First-principles data

Compound, Case, Functional, Remark, Bader charge on O in the ground state [e]
α-cristobalite SiO2(101) surface with 4.9 single silanol groups per nm², "O atom (in C9H17HfN2O3; bonded to 2 O) of the adsorbed product of the step O-Hf(C5H5)(NMe2)2* + O3 → O-Hf(C5H5)(NMe2)(NMeCH2-OOOH)* (earlier: HfCp(NMe2)3 binds at O-H and loses NMe2 as HNMe2), surface coverage 0.61 nm⁻²", r2SCAN on r2SCAN+rVV10 geometries, the product may have lower forms, -0.07